First-principles data

With r2SCAN+D3(BJ), we obtain for 1T-SiTe₂ (remark: doubtful) a density of states within about 0.4 eV of the Fermi level of 0.371 states/eV per atom.

Calculations on tetragonal MoSnO₄ [I4₁md, tetragonal] with BLYP (remark: not the ground state) yield a density of states within about 0.4 eV of the Fermi level of 0.277 states/eV per atom, a spin polarisation near the Fermi level of 29.92 % and a largest spin moment on one atom of 1.488 μB.

Calculations on monoclinic In₂Ga₄AsP₃BiSb [C2, monoclinic] with optB86b-vdW yield a density of states within about 0.4 eV of the Fermi level of 0.079 states/eV per atom.

Calculations on monoclinic Al₂PtCo [P2₁, monoclinic] with PBEsol+SOC yield a density of states within about 0.4 eV of the Fermi level of 0.644 states/eV per atom, a largest spin moment on one atom of 0.611 μB and a largest orbital moment on one atom, in size of 0.032 μB.